crystal; symmetry; system; theory; result
PdIr4Ti5; P4/mmm, No. 123; -; DFT (r2SCAN); volume 15 Å³/atom
InNbRu2; Fm-3m, No. 225; -; DFT (r2SCAN); "absorption cross section per particle volume (C_abs/V) for a small sphere immersed in water, 400 to 700 nm 4.6 μm²/μm³; absorption cross section per particle volume (C_abs/V) for a small sphere immersed in water, 700 to 1350 nm 1.6 μm²/μm³"
Rh5Sc6Ge; Immm, No. 71; -; DFT (r2SCAN); volume 17 Å³/atom
Y3RhIr2In2Sn; Amm2; 119Sn Mössbauer spectrum; DFT (r2SCAN); "Sn Mössbauer isomer shift with respect to CaSnO3 or SnO2 1.66 mm/s; Sn Mössbauer ΔEQ -0.05 mm/s; Vzz at the Sn nucleus 0.61 ×10²¹ V/m²; Sn quadrupolar asymmetry parameter ηQ 0.47"
NbHf2C3; Pnma, No. 62; -; DFT (r2SCAN); "unscreened Drude plasma frequency ħω_p 4.56 eV; minimum Drude plasma frequency over polarization directions 4.10 eV; first (lowest) plasmon energy 21.87 eV; absorptance averaged over the solar spectrum in the opaque limit 51 %; light transmittance τv of a 10 nm layer 40 %; spectral extent of optical hyperbolicity 0.00 eV"
ZnTi2C; R-3m, No. 166; -; DFT (r2SCAN); "shear modulus μ 46.4 GPa; modulus of elasticity 125 GPa; Poisson's ratio σ 0.34; density ρ 5.31 g/cm3; K 130 GPa; A^U 19"
Ga5Mn2Ti4; P2/m, No. 10; -; DFT (r2SCAN); "nearest-neighbour Mn–Mn distance 2.37 Å; NN Mn–Ga separation 2.54 Å; nearest-neighbour Ga–Ga distance 2.64 Å; NN Ti–Mn separation 2.76 Å"
ZnCuRh14; P4/mmm, No. 123; -; DFT (r2SCAN); "absorption cross section per particle volume (C_abs/V) for a small sphere immersed in water, 400 to 700 nm 7.5 μm²/μm³; absorption cross section per particle volume (C_abs/V) for a small sphere immersed in water, 700 to 1350 nm 1.4 μm²/μm³"
Sr2PtGa3; P-6m2; -; DFT (r2SCAN); "ε″ (interband, 3 eV) 6.1; ε″ (interband, 5 eV) 5.7"
Ba2NiO6H6; P21/c, No. 14; -; r²SCAN+U; "energy above the ground-state hull 0.0 meV atom⁻¹; density ρ 4.57 g/cm3"
Au2Pd6B; Fm-3m, No. 225; -; DFT (r2SCAN); "second-order elastic constant C11 215 GPa; second-order elastic constant C12 152 GPa; second-order elastic constant C44 51.6 GPa"
In4Rh2LaBa; Amm2, No. 38; -; DFT (r2SCAN); "CIELAB lightness 76; CIE a* 0.00; CIE 1976 b* coordinate 0.00; C*ab 0.00"
Sr2CuNpO6; C2/m; -; DFT (r2SCAN); "b-axis hole mass mh,b 1.3 m0; hole eff. mass (c direction) 1.8 m0"
Fe7H4P6O24; P-1, No. 2; -; r²SCAN+U; θCW -2.8 K
Ir2CaBa7O12; R32, No. 155; -; DFT (r2SCAN); "Vzz at the Ca nucleus -5.75 ×10²¹ V/m²; Ca quadrupolar asymmetry parameter ηQ 0.06; absolute value of eQV_zz/h at the calcium nucleus 5.67 MHz; max. NQR freq. (Ca) 1.22 MHz"
sodium chromium pyrophosphate; P21/c, No. 14; -; r²SCAN+U; "second-order elastic constant C11 174 GPa; second-order elastic constant C12 48.8 GPa; second-order elastic constant C13 57.2 GPa; second-order elastic constant C22 118 GPa; second-order elastic constant C23 65.6 GPa; second-order elastic constant C33 175 GPa"
W2Nb; P-3m1, No. 164; -; DFT (r2SCAN); "nearest-neighbour Nb–Nb distance 2.77 Å; nearest-neighbour W–W distance 2.77 Å"
KTlI2; R-3m; -; r²SCAN+rVV10 shifted to the HSE06 gap; "long-wavelength index of refraction 2.01; optical dielectric constant 4.06; refractive index at 589 nm 2.10; long-wavelength refractive-index anisotropy 0.002; Δn at 589 nm 0.001; Abbe number 16"
Ni2La5Si; I4/mcm, No. 140; -; DFT (r2SCAN); "real part of the dielectric function at 633 nm -3.4; ε2 at 633 nm 22"
Ac3CeNa4S8; R-3m, No. 166; -; r²SCAN+rVV10; "electron mass m* in the basal (ab) plane 9.2 m0; electron effective mass along [001] 48 m0"
ScY5La6; Immm, No. 71; -; DFT (r2SCAN); "second-order elastic constant C11 54.4 GPa; second-order elastic constant C12 28.4 GPa; second-order elastic constant C13 12.3 GPa; second-order elastic constant C22 41.5 GPa; second-order elastic constant C23 28.4 GPa; second-order elastic constant C33 55.5 GPa"
K2GdIrO6; Fm-3m; 155Gd Mössbauer spectrum; DFT (r2SCAN); "δ(Gd) relative to the SmPd3 source 0.50 mm/s; quadrupolar coupling constant at the Gd nucleus 0.00 mm/s"
KSnVSe4; Pm; -; r²SCAN+rVV10; "b-axis electron effective mass 0.41 m0; electron effective mass along [001] 6.9 m0"
GaZn16Sc2; R3m, No. 160; -; DFT (r2SCAN); "wavelength at the reflectance minimum 650 nm; reflectivity at the dip 59 %"